DFT results

AlN, hafnium–zinc defect pair (Hf_Al–Zn_Al), charge +1, spin 1/2, about Cs symmetry, nucleus: Al with 4 N at 1.87 to 1.90 Å, 1.9 Å from the atom with the most spin by DD-PBE0 on HSE06 geometries => ²⁷Al quadrupolar coupling constant 4.75 MHz, net spin within the atom's Voronoi cell -0.002 electrons
alpha-Al2O3 (space group R-3c), Bi on Al's site, charge +1, spin 1/2, about C3 symmetry, nucleus: Al with 6 O at 1.84 to 1.98 Å, 3.23 Å from the atom with the most spin, mean of 3 alike by DD-PBE0 on HSE06 geometries => ²⁷Al quadrupolar coupling constant 3.24 MHz, net spin within the atom's Voronoi cell -0.001 electrons